1. zinc vanadium oxide ZnVO₃ (Cmcm, no. 63): r2SCAN+U rms vibrational amplitude of Zn in the a direction at 298 K 0.085 Å, r.m.s. amplitude of vibration of zinc parallel to the b axis at 298 K 0.083 Å, Zn c-axis RMS displacement at 298 K 0.089 Å, rms vibrational amplitude of V in the a direction at 298 K 0.078 Å, r.m.s. amplitude of vibration of vanadium parallel to the b axis at 298 K 0.075 Å, V c-axis RMS displacement at 298 K 0.076 Å
2. aluminum sulfide Al₂S₃ (R3̄c, no. 167): r2SCAN Al c-axis RMS displacement at 298 K 0.083 Å, rms displacement of Al perpendicular to c at 298 K 0.079 Å, S c-axis RMS displacement at 298 K 0.076 Å, rms displacement of S perpendicular to c at 298 K 0.072 Å
3. Nd4MnOSe6 (P63mc): r2SCAN Nd c-axis RMS displacement at 298 K 0.097 Å, rms displacement of Nd perpendicular to c at 298 K 0.125 Å, Mn c-axis RMS displacement at 298 K 0.118 Å, rms displacement of Mn perpendicular to c at 298 K 0.119 Å, O c-axis RMS displacement at 298 K 0.089 Å, rms displacement of O perpendicular to c at 298 K 0.088 Å
4. MnAl₂TeO₈ (Cmmm, no. 65): r2SCAN+U rms vibrational amplitude of Te in the a direction at 298 K 0.042 Å, r.m.s. amplitude of vibration of tellurium parallel to the b axis at 298 K 0.050 Å, Te c-axis RMS displacement at 298 K 0.041 Å, rms vibrational amplitude of O in the a direction at 298 K 0.066 Å, r.m.s. amplitude of vibration of oxygen parallel to the b axis at 298 K 0.067 Å, O c-axis RMS displacement at 298 K 0.057 Å
5. RbFeSe2 (C2/c): r2SCAN+rVV10 rms vibrational amplitude of Rb in the a direction at 298 K 0.159 Å, r.m.s. amplitude of vibration of rubidium parallel to the b axis at 298 K 0.159 Å, Rb c-axis RMS displacement at 298 K 0.155 Å, rms vibrational amplitude of Fe in the a direction at 298 K 0.125 Å, r.m.s. amplitude of vibration of iron parallel to the b axis at 298 K 0.133 Å, Fe c-axis RMS displacement at 298 K 0.104 Å
6. Zn₂NI (Pnma, no. 62): r2SCAN rms vibrational amplitude of I in the a direction at 298 K 0.114 Å, r.m.s. amplitude of vibration of iodine parallel to the b axis at 298 K 0.131 Å, I c-axis RMS displacement at 298 K 0.125 Å
7. copper uranium oxide CuUO₄ (P2₁/c, no. 14): r2SCAN rms vibrational amplitude of O in the a direction at 298 K 0.090 Å, r.m.s. amplitude of vibration of oxygen parallel to the b axis at 298 K 0.097 Å, O c-axis RMS displacement at 298 K 0.108 Å
8. HgZnTe2 (Pna21): r2SCAN+rVV10 rms vibrational amplitude of Hg in the a direction at 298 K 0.178 Å, r.m.s. amplitude of vibration of mercury parallel to the b axis at 298 K 0.176 Å, Hg c-axis RMS displacement at 298 K 0.173 Å, rms vibrational amplitude of Zn in the a direction at 298 K 0.140 Å, r.m.s. amplitude of vibration of zinc parallel to the b axis at 298 K 0.140 Å, Zn c-axis RMS displacement at 298 K 0.138 Å
9. calcium copper zinc phosphide Ca₂CuZn₂P₃ (P6₃/mmc, no. 194): r2SCAN P c-axis RMS displacement at 298 K 0.089 Å, rms displacement of P perpendicular to c at 298 K 0.075 Å
10. strontium yttrium oxide SrY₂O₄ (Pnma, no. 62): r2SCAN rms vibrational amplitude of Sr in the a direction at 298 K 0.082 Å, r.m.s. amplitude of vibration of strontium parallel to the b axis at 298 K 0.079 Å, Sr c-axis RMS displacement at 298 K 0.081 Å, rms vibrational amplitude of Y in the a direction at 298 K 0.069 Å, r.m.s. amplitude of vibration of yttrium parallel to the b axis at 298 K 0.060 Å, Y c-axis RMS displacement at 298 K 0.065 Å
11. Sr2Sb2O7 (Imma): r2SCAN rms vibrational amplitude of O in the a direction at 298 K 0.075 Å, r.m.s. amplitude of vibration of oxygen parallel to the b axis at 298 K 0.083 Å, O c-axis RMS displacement at 298 K 0.080 Å
12. vanadium silicide V₆Si₅ (Ibam, no. 72): r2SCAN rms vibrational amplitude of V in the a direction at 298 K 0.058 Å, r.m.s. amplitude of vibration of vanadium parallel to the b axis at 298 K 0.060 Å, V c-axis RMS displacement at 298 K 0.061 Å, rms vibrational amplitude of Si in the a direction at 298 K 0.060 Å, r.m.s. amplitude of vibration of silicon parallel to the b axis at 298 K 0.060 Å, Si c-axis RMS displacement at 298 K 0.070 Å